Computed values

r2SCAN predicts that a (110)-oriented surface of Y₃Ge₂ (space group P4/mbm) has a workfunction of 2.81 eV. LDA predicts that the (105) surface of CaRh2Ge2 (space group I4/mmm) has a workfunction of 3.80 eV. r2SCAN predicts that a (010)-oriented surface of Ti₄Mo₂Si₅ (space group Ibam) has a workfunction of 4.32 eV. r2SCAN gives the (100) surface of ThRhSi3 (space group I4mm) a workfunction of 3.93 eV.